Calculated properties

| formula | symmetry | case | method | remark | result |
|---|---|---|---|---|---|
| ordered Mg<sub>0.25</sub>Hg<sub>0.75</sub>S | R3m | - | GGA-PBEsol | - | volume 24.7 Å³ per atom |
| Ag<sub>6</sub>HfMg<sub>3</sub>Ti<sub>2</sub> | Cmmm | -2% uniaxial strain parallel to [100] | r2SCAN meta-GGA | - | volume 17.9 Å³ per atom |
| Cr<sub>7</sub>Ga | I4/mmm | - | rMS-RPBEl | doubtful: it includes the strain energy of another functional's geometry | formation energy 0.14 eV per atom |
| AlMnSSb | R3m | - | PET-OMat-S (machine-learned potential) | not the ground state | bulk modulus 48 GPa |
| NbPtSe<sub>3</sub>Te | Cm | - | rev-vdW-DF2 | - | formation energy -0.48 eV per atom |
| Mo<sub>2</sub>PdPt<sub>7</sub>W<sub>2</sub> | Pmm2 | -0.75% (001) biaxial strain | BEEF-vdW | - | density of states within about 0.4 eV of the Fermi level 0.573 states/eV per atom |
| Al<sub>3</sub>Cu<sub>3</sub>Ir | R3m | - | r2SCAN meta-GGA | - | density of states within about 0.2 eV of the Fermi level 0.334 states/eV per atom |
| GeIr<sub>4</sub>Si<sub>3</sub>Zr<sub>4</sub> | Pm | -3% uniaxial strain parallel to [100] | HSE06 hybrid DFT | - | volume 15.8 Å³ per atom |